amorphous SiC:H dielectric whose H atomic fraction is 42% (represented by Si₄₀C₄₄H₆₀), reaction Si-C + H2S → Si-SH + H-C of one molecule with one Si-C bond, bond length 1.89 Å, site chosen for a low product, attacked atom Si (4 C), leaving atom C (1 H, 3 Si, at 84°, 113° and 116° to the bond) | rev-vdW-DF2 on r²SCAN+rVV10 geometries (remark: not checked against measurements; the glass is a bond-switching model) | energy of the molecule beside the bond before it reacts (relative to the free gas and the empty glass) 0.20 eV